PbSb2O6(11-20) (P-31m) deposited on TiO2(101) (P42/mnm) | r²SCAN+rVV10 | ideal work of separation (W_sep): 1.38 J/m² | shortest nearest-neighbor distance across the interface: 1.93 Å | interface dipole potential step ΔV: -0.27 eV
I4/mmm La2O2Te(101) on I4/mmm Ba4As2O(101) | r²SCAN+rVV10 with HSE06 band edges | valence-band offset (La2O2Te minus Ba4As2O): -0.70 eV | conduction-band offset (La2O2Te minus Ba4As2O): 0.78 eV
Ni2Ga3/Si(001) | r²SCAN with HSE06 band edges (remark: this method failed its lab check) | Schottky barrier to the conduction band: 0.55 eV | Schottky barrier to the valence band: 0.57 eV
Mo(110) (Im-3m)/SiC(110) (F-43m) stack | r²SCAN+rVV10 with HSE06 band edges (remark: this method failed a lab check: a barrier's change between two metals on one substrate) | Schottky barrier to the conduction band: 0.29 eV | Schottky barrier to the valence band: 1.93 eV [observed: Mo on SiC (4H): Schottky barrier for electrons = 1.08 eV (film, (0001) face, n-type, as deposited, C-V); Mo on SiC (6H): Schottky barrier for holes = 1.6 eV (300 K, p-type, I-V)]
Pnma FeB(110) on P21/c ZrO2(111) | r²SCAN+rVV10 | shortest nearest-neighbor distance across the interface: 1.86 Å | interface dipole potential step ΔV: 0.30 eV
F-43m AlAs(110) on Pnma Nd2S3(101) | r²SCAN+rVV10 with HSE06 band edges (remark: 4f levels left out) | valence-band offset (AlAs minus Nd2S3): 0.17 eV | conduction-band offset (AlAs minus Nd2S3): 0.72 eV
film of HoAuSn(110) (F-43m) on Ba3V2O8(01-12) (R-3m) | r²SCAN+rVV10 with HSE06 band edges (remark: 4f levels left out) | valence-band offset (HoAuSn minus Ba3V2O8): 4.56 eV | conduction-band offset (HoAuSn minus Ba3V2O8): -0.75 eV
SrSnO3–Sr0.5Ca0.5HfO3 heterointerface on a (001) SrSnO3 substrate | a dielectric-dependent hybrid+SOC (remark: this method failed a lab check: barrier for electrons) | conduction-band offset (Sr0.5Ca0.5HfO3 minus SrSnO3): 2.388 eV
amorphous Si0.7Lu0.3O1.85/4H-SiC interface | dielectric-dependent PBE0 (remark: a learned potential made the glass) | computed band-gap energy of the gate insulator: 7.935 eV
Hg0.375Cd0.5Mg0.125S0.1875Se0.25Te0.5625/Hg0.0625Cd0.9375S0.125Se0.5625Te0.3125 on ZnTe(110) | HSE06+SOC | conduction-band offset (Hg0.0625Cd0.9375S0.125Se0.5625Te0.3125 minus Hg0.375Cd0.5Mg0.125S0.1875Se0.25Te0.5625): 0.002 eV | valence-band offset (Hg0.375Cd0.5Mg0.125S0.1875Se0.25Te0.5625 minus Hg0.0625Cd0.9375S0.125Se0.5625Te0.3125): 0.224 eV | computed band gap Eg of Hg0.375Cd0.5Mg0.125S0.1875Se0.25Te0.5625: 0.790 eV | computed band gap Eg of Hg0.0625Cd0.9375S0.125Se0.5625Te0.3125: 1.016 eV
GaAs0.875P0.125–Al0.9375Ga0.0625P heterointerface on a (001) In0.1875Al0.8125P substrate | HSE06+SOC | conduction-band offset (Al0.9375Ga0.0625P minus GaAs0.875P0.125): -0.489 eV | valence-band offset (GaAs0.875P0.125 minus Al0.9375Ga0.0625P): 1.042 eV | computed band gap Eg of GaAs0.875P0.125: 1.540 eV | computed band gap Eg of Al0.9375Ga0.0625P: 2.093 eV
Rh(111) in contact with YPO4(100) | r²SCAN+rVV10 | metal–substrate distance: 2.10 Å